According to r2SCAN+D3(BJ), Be substituting for Al (next to 1 As and 3 P) in In2Al3P2As3 (space group Cm) (1 in 15) has a substitution energy of 1.54 eV. According to MACE-MPA-0 (machine-learned potential), Fe$_{4}$Ni$_{5}$ (space group Immm) has a formation energy of 0.01 eV per atom. At the HSE06 level, Ba$_{4}$LaMg$_{5}$(110) surface (space group P4/mmm) (8.9 Å film) (remark: doubtful: it includes the strain energy of another functional's geometry) shows a surface energy of 0.48 J/m². At the PET-OMAD-S+D3(BJ) (machine-learned potential) level, a neutral B-site vacancy (V$_\text{B}$) (site 1 of 3) in AlB$_{3}$P$_{4}$ (space group R3m) (32-atom cell, from the pure elements) shows a formation energy of 3.03 eV. At the r²SCAN level, a neutral Mg-on-Ni antisite in SrMg11Ni (space group C2/m) (52-atom cell) shows a density of states within about 0.4 eV of the Fermi level of 0.497 states/eV per atom. According to LDA, a neutral Cd-site vacancy (V$_\text{Cd}$) (site 1 of 4) in Cd$_{4}$SeTe$_{3}$ (space group Pc) (32-atom cell) has a largest spin moment on one atom of 0.000 μB. At the HSE06 level, wurtzstannite Cu$_{2}$Se$_{4}$SiZn shows a calculated widest gap near the Fermi level of 1.695 eV and a calculated gap between filled and empty levels of 1.695 eV. In experiments on Cu2Se4SiZn (Pmn21), the band gap is 2.2 eV (wurtz-stannite, indirect, E parallel to c, extrapolated to 0 K). At the HSE06 level, a neutral S-site vacancy (V$_\text{S}$) (next to 4 Cd) in Cd$_{2}$S$_{3}$SeZn$_{2}$ (space group R3m) (32-atom cell) shows a calculated widest gap near the Fermi level of 2.090 eV and a calculated gap between filled and empty levels of 2.090 eV. At the HSE06 level, a neutral Ge-site vacancy (V$_\text{Ge}$) (site 2 of 3) in Ge$_{2}$Ir (space group C2/m) (36-atom cell, Ge-rich) (remark: doubtful: it includes the strain energy of another functional's geometry) shows a formation energy of 2.05 eV. At the HSE06 level, a neutral O-site vacancy (V$_\text{O}$) (next to 2 Ge and 1 Si) in GeO$_{4}$Si (space group I4$_{1}$md) (48-atom cell) shows a calculated widest gap near the Fermi level of 4.436 eV and a calculated gap between filled and empty levels of 4.436 eV. At the HSE06 level, a neutral Te vacancy (site 1 of 4) in Ti2WMoTe8 (space group P-6m2) (48-atom cell) shows a density of states within about 0.4 eV of the Fermi level of 0.131 states/eV per atom. According to PBEsol, AlCrHfRu(110) surface (space group F$\bar{4}$3m) (15.4 Å film) has a largest spin moment on one atom of 3.103 μB. According to PET-OMAD-S (machine-learned potential), CuAl4 (space group R-3m) has a lowest optical phonon at the zone centre (negative if imaginary) of 80.57 cm⁻¹. According to PBEsol, a thin film exposing the (001) face of AuSn$_{4}$ (about 10 Å thick, with Sb for the outermost Sn) has a density of states within about 0.2 eV of the Fermi level of 0.345 states/eV per atom. At the optB88-vdW level, N$_{5}$Sc$_{4}$Ti (space group I4/mmm) (remark: doubtful: it includes the strain energy of another functional's geometry) shows a formation energy of -2.22 eV per atom. At the OFR2 level, Mo$_{4}$V$_{5}$ (space group I4/mmm) shows a density of states within about 0.4 eV of the Fermi level of 0.989 states/eV per atom.